Computed values

CdF₂(111), reaction Cd* + 2 F* + 2 HCOOH(g) → Cd vacancy + Cd(HCOO)2(g) + 2 HF(g) at a top Cd atom (originally bonded to 7 F), 1.50 nm² cell | r²SCAN+rVV10 (remark: this method missed its lab check on which materials etch) | overall reaction energy per atom removed: 3.92 eV
TiO₂ in its bulk form in P42/mnm, etch reaction TiO2(s) + 4 iPrOH(g) → Ti(OiPr)4(g) + 2 H2O(g) | HSE06-D3(BJ)//r²SCAN+rVV10 (remark: only r2SCAN+rVV10 has a lab check's verdict) | overall reaction energy per atom removed: 0.90 eV
HfF₄(-111), reaction Hf* + 4 F* + 4 CH4(g) → Hf vacancy + Hf(CH3)4(g) + 4 HF(g) at a top Hf atom (originally bonded to 6 F), 1.78 nm² cell | r²SCAN+rVV10 (remark: this method missed its lab check on which materials etch) | overall reaction energy per atom removed: 12.82 eV
α-AlF₃(01-12) at the hexacoordinated surface site, reaction Al* + 3 F* + 2 H(Me2amd)(g) → Al vacancy + AlF(Me2amd)2(g) + 2 HF(g) (Me2amd = N,N'-dimethylacetamidinate) at a top Al atom (originally bonded to 6 F), 1.92 nm² cell | HSE06-D3(BJ)//r²SCAN+rVV10 (remark: r2SCAN+rVV10 missed its lab check on which materials etch) | overall reaction energy per atom removed: 5.37 eV
MgCl₂(10-14), reaction Mg* + 2 Cl* + SMe2(g) → Mg vacancy + MgCl2(SMe2)(g) at a top Mg atom (originally bonded to 5 Cl), 1.56 nm² cell | HSE06-D3(BJ)//r²SCAN+rVV10 (remark: not checked against measurements) | overall reaction energy per atom removed: 2.45 eV
NiF₂(110), reaction Ni* + 2 F* + 2 H2(g) → Ni vacancy + NiH2(g) + 2 HF(g) at a top Ni atom (originally bonded to 5 F), 1.20 nm² cell | rev-vdW-DF2//r²SCAN+rVV10 (remark: r2SCAN+rVV10 missed its lab check on which materials etch; another spin state is close in energy; its electronic state is in doubt) | overall reaction energy per atom removed: 5.98 eV
ZrF₄ in its bulk form in C2/c, etch reaction ZrF4(s) + 3 Hacnac(g) → ZrF(acnac)3(g) + 3 HF(g) (acnac = 4-iminopent-2-en-2-olate) | r²SCAN+rVV10 | overall reaction energy per atom removed: 3.02 eV
SnF₄(001), reaction Sn* + 4 F* + HBr(g) → Sn vacancy + SnF3Br(g) + HF(g) at a top Sn atom (originally bonded to 6 F), 1.65 nm² cell | HSE06-D3(BJ)//r²SCAN+rVV10 (remark: r2SCAN+rVV10 missed its lab check on which materials etch) | overall reaction energy per atom removed: 3.33 eV